Computed values

An O atom (neighbours Zn at 1.92 Å (which has 4 O), In at 2.09 Å (4 O), In at 2.45 Å (6 O), In at 2.48 Å (5 O); 2.73 Å from the defect) at an O vacancy (charge +2; the missing O was bonded to 2 In and 1 Zn; nearest metals In at 2.2 Å, Zn at 2.3 Å, In at 2.4 Å, Ga at 3.2 Å and In at 3.5 Å) in low-density a-InGaZnO4 (ρ = 4.75 g/cm³) was studied in DFT-r2SCAN (remark: not checked against measurements; a learned potential made the glass; includes a lasting rearrangement of the glass; without the cell's charged background, about 0.2 eV higher per unit of positive charge; with the core hole its sign may differ), where its O 1s binding energy shift in the initial-state approximation, relative to the O mean in the pristine film equals 0.36 eV and its initial-state ΔBE(O 1s) vs. the same atom without the defect equals 0.95 eV.